At the r2SCAN level, Pd4Au3 (Immm) (remark: +0.35 eV on another face) shows a r²SCAN adsorption energy of OH of 0.66 eV.
According to band alignment in G0W0 (on r2SCAN's bands), a tricalcium orthophosphate(0001) slab (R-3m, no. 166) (remark: about 3.2 eV more on a face of like energy) has an IP (G0W0, most stable surface) of 6.59 eV and a depth of the G0W0 conduction band minimum below the vacuum level at the most stable surface of -2.40 eV.
At the r2SCAN+rVV10 level, Re3K2S6 (C2/c, no. 15) shows a ρ of 5.85 g/cm³, an energy above the convex hull of competing phases of -80 meV/atom and a cohesive energy of 4.97 eV/atom.
At the r2SCAN level, Rh6CaGeP3 (P-6m2, no. 187) shows a bulk elastic modulus of 204 GPa.
At the r2SCAN level, BiLaSe (P4/nmm, no. 129) shows a ρ of 7.95 g/cm³, an energy above the convex hull of competing phases of -60 meV/atom, a cohesive energy of 4.57 eV/atom and a DOS(EF) of 0.08 per eV per atom.
At the LDA against the same mixture relaxed again level, TaZrN (P4/nmm, no. 129) (compare: mixture) shows an E(compound) − E(competing-phase mixture) in DFT-LDA of 28 meV/atom.
At the r2SCAN level, Au15Ag40Mo (P1, no. 1) shows a net magnetic moment μ of 0.0 μ_B/atom.
At the r2SCAN level, FeSc6Sb2 (P-62m, no. 189) shows a Wulff shape elongation of 1.21, a flatness of the Wulff polyhedron of 1, a Wulff area ratio A_{hkl}/A_total for the dominant form of 29 %, an average surface energy γ_avg of the Wulff particle of 1.162 J/m², a formation energy of a 5-nanometer particle of -0.407 eV/atom and a degree of sphericity of the equilibrium crystal habit of 0.96.
At the r2SCAN level, the (110) surface of La2Cu5Ga3 (Ibam) shows a surface energy γ of 1.2 J/m².
According to r2SCAN, a Rh2HoSi2(103) slab (I4/mmm, no. 139) has a work function Φ of 4.3 eV.
According to r2SCAN, RhYGe2 (Immm, no. 71) has a bulk elastic modulus of 122 GPa.
According to r2SCAN+rVV10, CrInO3 (Pnma, no. 62) has a shear modulus μ of 100 GPa and a modulus of elasticity of 261 GPa.